Calculated properties

Within transition-state theory on optB88-vdW//r2SCAN+rVV10, the reaction SiMe2(C2H4CF3)(NMe2) → SiMe2(C2H4CF3)* + NMe2* (SiMe2(C2H4CF3)(NMe2) = (dimethylamino)dimethyl(3,3,3-trifluoropropyl)silane) on clean W(110) (1.13 nm² cell, gas at 10 Pa) (remark: r2SCAN+rVV10 missed its lab check on sticking probabilities; a lower path may exist; crowded by its periodic images; the product can fall back, so it assumes a further step that takes 1 s; with estimated vibrations) is found to have a common logarithm of the net per-site reaction rate in s⁻¹ at 150 °C, competition from other reactions ignored of 1.5, a common logarithm of the net per-site reaction rate in s⁻¹ at 250 °C, competition from other reactions ignored of 0.4, a common logarithm of the net per-site reaction rate in s⁻¹ at 350 °C, competition from other reactions ignored of -0.8 and a common logarithm of the net per-site reaction rate in s⁻¹ at 450 °C, competition from other reactions ignored of -2.8.
A C atom (in C3H8N; bonded to 2 H, N and C) of the adsorbed product of the step Hf(NEtMe)4 → Hf(NEtMe)3* + NEtMe* on bare (100)-oriented silicon surface with asymmetric dimers in a primitive (2×2) pattern (coverage 0.85 per nm²) was studied in r2SCAN ΔSCF on r2SCAN+rVV10 geometries (remark: not checked against measurements; the product may have lower forms), where its XPS chemical shift of C 1s vs. C bonded to 2 H, N and C in Hf(NEtMe)4(g) equals -0.39 eV, its initial-state part of the C 1s shift (relative to C bonded to 2 H, N and C in gaseous Hf(NEtMe)4) equals 1.23 eV and its final-state (screening) part of the C 1s shift (relative to C bonded to 2 H, N and C in gaseous Hf(NEtMe)4) equals -1.62 eV.
Within r2SCAN on HSE06 geometries, a missing indium atom in cubic indium phosphide (F-43m) (charge -2, spin 1/2, about C3v symmetry, nucleus: In with 4 P at 2.56 Å, 4.79 Å from the atom with the most spin, mean of 3 alike) (remark: the isotropic part lacks core polarization; in a test radical the isotropic part was over 25% off the all-electron value) is found to have a ¹¹⁵In isotropic hyperfine constant of -14.6 MHz and a ¹¹⁵In anisotropic HF coupling A_aniso (A∥ = A_iso + 2A_aniso) of -0.54 MHz.
the gas-phase dissociative electron attachment e⁻ + SiMe(OH) → SiMe + OH⁻ was studied in PBE0-D3(BJ)//ωB97X-D3(BJ) (remark: not checked against measurements), where its thermochemical onset at 0 K equals 3.48 eV.
The reaction O-H* + MoF6 → O-MoF5* + HF at a full inhibitor layer of ethanol (bound by EtOH + OH* → C2H5O* + H2O; 5.4 per nm²) on amorphous Al2O3 with 7.2×10¹⁴ OH/cm² (1.11 nm² cell, gas at 10 Pa) was studied in transition-state theory on optB88-vdW//r2SCAN+rVV10 (remark: not checked against measurements; from a constrained structure, not a true saddle; one patch of a glass that a learned potential made; the slab has a lower form; with estimated vibrations), where its decadic logarithm of the rate coefficient in s⁻¹ for reaction out of the adsorbed state at 400 °C equals 8.7.
An O atom (neighbours Ga at 1.78 Å (which has 4 O), In at 1.98 Å (4 O); 3.89 Å from the defect) at an O vacancy (charge +2; the missing O was bonded to 3 In and 1 Zn; nearest metals In at 2.2 Å, In at 2.4 Å, In at 2.8 Å, In at 3.3 Å and Zn at 3.5 Å) in low-density non-crystalline InGaZnO4 (mass density 5.53 g/cm³) was studied in r2SCAN (remark: not checked against measurements; a learned potential made the glass; includes a lasting rearrangement of the glass; without the cell's charged background, about 0.2 eV higher per unit of positive charge; with the core hole its sign may differ), where its initial-state oxygen 1s core-electron binding energy minus its mean value in the film without defects equals -0.67 eV and its initial-state O 1s core-level binding energy shift relative to the same atom in the defect-free structure equals -0.65 eV.
the second intermediate species in Si–N bond rupture via HF attack on SiF3-NHSiH3 (a molecular model of silicon nitride) in water (3 further explicit waters, etchant at 1 mol/L, associative path; at this point: adduct) was studied in ωB97M-V/SMD//B3LYP-D4, where its Si(central)–N(leaving) Wiberg index equals 0.48, its charge of the central Si in Knizia's intrinsic atomic orbital scheme equals 2.06 e and its partial charge on the leaving nitrogen from intrinsic atomic orbital analysis equals -0.97 e.
w-Al0.83Sc0.17N with 6.25% O on the anion sublattice and 2.08% compensating vacancies on the cation sublattice (stress-free, one quasi-random Al39Sc8N45O3 cell, single domain) was studied in r2SCAN+rVV10 (remark: not checked against measurements), where its stress-form piezoelectric constant (e33) equals 2.20 C m⁻², its stress-form piezoelectric constant (e31) equals -0.68 C m⁻², its stress-form piezoelectric constant (e15) equals -0.28 C m⁻² and its effective e31 of a clamped film equals -1.68 C m⁻².
Within r2SCAN, Cd on C's site in C (Fd-3m) (charge -2) is found to have a Cd self-force constant (same in all directions) of 42.5 eV/Å².
the gas-phase reaction Mo(N(CH3)2)4 → Mo(N(CH3)2)3 + N(CH3)2 was studied in optB88-vdW//PBE0-D3(BJ) (remark: not checked against measurements), where its enthalpy of reaction at 298 K equals 311.8 kJ/mol.
Within HISS, Ge on N's site in wurtzite AlN (P63mc) (net spin 0 μB at charge +5 and 1 μB at charge +4) (remark: one charge is never the lowest (negative U); an unsure charge correction; this method missed its lab check) is found to have a (4+/5+) thermodynamic transition level above the valence band edge of 1.91 eV and a (4+/5+) thermodynamic transition level below the conduction band edge of 4.71 eV.
the gas-phase dissociation MgFCl⁺ → MgF + Cl⁺ was studied in ωB97M-V//ωB97X-D3(BJ) (remark: not checked against measurements), where its energy of dissociation at 0 K equals 6.28 eV.